rhombohedral Ga2YLaO6 [R32] / WC / CBM effective mass 0.51 mₑ
monoclinic Be4SbAsN6 [Cm] / GLLB-SC / CBM effective mass 0.42 mₑ
tetragonal ordered Mg0.25Zn0.5Hg0.25Te [I-4] / HSE06 / CBM effective mass 0.11 mₑ
monoclinic AlCoCl6 [C2] / r²SCAN+rVV10 (remark: doubtful) / CBM effective mass 4.57 mₑ
Mg2HgZnS4 [P3m1] / SG4 / CBM effective mass 0.17 mₑ
tetragonal Tl2PdBr4Cl2 [I4/mmm] / mTASK / CBM effective mass 0.78 mₑ
orthorhombic InScTe3 [Cmc21] / HSE06 / CBM effective mass 0.44 mₑ
orthorhombic SnCdPAs [I212121] / TASK / CBM effective mass 0.07 mₑ
triclinic ordered Sr0.5Ca0.5AgO2 [P-1] / N12-SX / CBM effective mass 0.41 mₑ
orthorhombic ZnSn3O4 [Amm2], two-dimensional crystal, 2 layers / rVV10 / CBM effective mass 0.50 mₑ
trigonal MnNaCs2H6 [P-3m1] / MS0 / CBM effective mass 1.47 mₑ
monoclinic Pb3S2Br2 [C2/m] / MS-PBEl / CBM effective mass 0.33 mₑ
rhombohedral ordered PbS0.5Se0.25Te0.25 [R-3m] / PBEsol / CBM effective mass 0.12 mₑ
monoclinic ordered Mg0.25Zn0.5Hg0.25Se0.25Te0.75 [Pm] / HSEsol / CBM effective mass 0.11 mₑ
LiNbO3-type magnesium titanate / r2SCAN (remark: doubtful) / CBM effective mass 1.87 mₑ
tetragonal ZnSr2O2I2 [I4/mmm] / r²SCAN+D4 / CBM effective mass 0.37 mₑ
tetragonal Hg3SnS4 [I-42m] / HSE06 / CBM effective mass 0.31 mₑ
orthorhombic InScS3 [Cmc21] / r²SCAN+rVV10 / CBM effective mass 1.21 mₑ
rhombohedral Sn2HfS3Se3 [R3] / r²SCAN+D3(BJ)-ATM / CBM effective mass 0.50 mₑ
zinc-blende beryllium selenide [F-43m] / SCAN / CBM effective mass 0.35 mₑ
SrTe3 [P-421m] / HSE06 / CBM effective mass 0.21 mₑ
orthorhombic ZnCuRbS2 [Cmme] / r2SCAN / CBM effective mass 0.41 mₑ
Li2MgZrSe4 [P2/m] / HSE06 / CBM effective mass 0.41 mₑ
monoclinic ordered MoS1.25Se0.5Te0.25 [Pm] / rVV10 (remark: doubtful) / CBM effective mass 0.71 mₑ